rev-vdW-DF2 run on Zr(CH3)CpCl2 adsorbed on Al-terminated D023-ZrAl3(110) finished: longest Zr-Cl bond length within the adsorbate = 2.67 Å